{"formula": "AgHgCdTe3(010) slab", "sg": "C2/m, #12", "xc": "r2SCAN+rVV10", "surface energy [J/m²]": 0.31}